With r2SCAN meta-GGA, we obtain for silver at the coincidence-lattice interface of molybdenum (110) with the nitrogen-terminated (111) face of TiN (most energetically favourable site, 1 impurity atom per 0.98 nm², cell matching 14:13, misorientation 0.8°, strain on TiN 0.2%/-2.7%) (remark: an idealized interface, with no sites tried inside the TiN) a shortest Ag-Mo distance from the solute of 2.72 Å, a shortest Ag-N distance from the solute of 3.75 Å, a Bader charge of the Ag solute of -0.63 e and a Voronoi volume of the Ag solute of 17.0 Å³.